DFT results

When V2CrO6 [P42/mnm] is calculated with r2SCAN+U, the mean Bader charge (Cr) is 1.95 e, the mean Bader charge (V) is 2.31 e and the mean Bader charge (O) is -1.10 e.

When PtSrGeO5 [C2/c] is calculated with r2SCAN meta-GGA, the mean Bader charge (Sr) is 1.66 e, the mean Bader charge (Pt) is 1.68 e, the mean Bader charge (Ge) is 2.42 e and the mean Bader charge (O) is -1.15 e.

When La3Ag2Al [P-3m1] is calculated with r2SCAN meta-GGA, the mean Bader charge (La) is 1.24 e, the mean Bader charge (Ag) is -1.21 e and the mean Bader charge (Al) is -1.30 e.

When CdPSe2S [C2/m] is calculated with r2SCAN+rVV10, the mean Bader charge (Cd) is 0.90 e, the mean Bader charge (P) is 0.73 e, the mean Bader charge (Se) is -0.42 e and the mean Bader charge (S) is -0.78 e.

When Cu6Mg6Sr [Immm] is calculated with r2SCAN meta-GGA, the mean Bader charge (Sr) is 1.20 e, the mean Bader charge (Mg) is 1.34 e and the mean Bader charge (Cu) is -1.54 e.

When Zn2PtRh [Fm-3m] is calculated with r2SCAN meta-GGA, the mean Bader charge (Rh) is -0.36 e, the mean Bader charge (Pt) is -0.81 e and the mean Bader charge (Zn) is 0.59 e.

We ran r2SCAN meta-GGA on Ba2Mg4In3Ga [P-4m2] and found that its mean Bader charge (Ba) is 1.20 e, its mean Bader charge (Mg) is 1.27 e, its mean Bader charge (In) is -2.03 e and its mean Bader charge (Ga) is -1.38 e.

We ran r2SCAN+rVV10 on ReO3F [P2/c] and found that its mean Bader charge (Re) is 3.06 e, its mean Bader charge (O) is -0.78 e and its mean Bader charge (F) is -0.71 e.

We ran r2SCAN+rVV10 on Tl2Rb3I5 [C2/m] and found that its mean Bader charge (Rb) is 0.82 e, its mean Bader charge (Tl) is 0.60 e and its mean Bader charge (I) is -0.73 e.

We ran r2SCAN+rVV10 on CsCl2F [P4/mmm] and found that its mean Bader charge (Cs) is 0.91 e, its mean Bader charge (Cl) is -0.08 e and its mean Bader charge (F) is -0.76 e.

When SrAs2Se4 [P1] is calculated with r2SCAN+rVV10, the mean Bader charge (Sr) is 1.53 e, the mean Bader charge (As) is 0.52 e and the mean Bader charge (Se) is -0.64 e.

We ran r2SCAN meta-GGA on CaSr6Ba [Pm-3] and found that its mean Bader charge (Ba) is -0.04 e, its mean Bader charge (Sr) is 0.19 e and its mean Bader charge (Ca) is -1.08 e.

We ran r2SCAN meta-GGA on TmMn4Al8 [I4/mmm] and found that its mean Bader charge (Tm) is 1.49 e, its mean Bader charge (Mn) is -1.27 e and its mean Bader charge (Al) is 0.45 e.

When ScMg2Ir2 [Cmmm] is calculated with r2SCAN meta-GGA, the mean Bader charge (Sc) is 1.62 e, the mean Bader charge (Mg) is 1.36 e and the mean Bader charge (Ir) is -2.17 e.

When Cu6Sr2P3 [P-62m] is calculated with r2SCAN meta-GGA, the mean Bader charge (Sr) is 1.44 e, the mean Bader charge (Cu) is 0.07 e and the mean Bader charge (P) is -1.11 e.

We ran r2SCAN meta-GGA on Ru12Sc2P7 [P-6] and found that its mean Bader charge (Sc) is 1.67 e, its mean Bader charge (Ru) is -0.08 e and its mean Bader charge (P) is -0.33 e.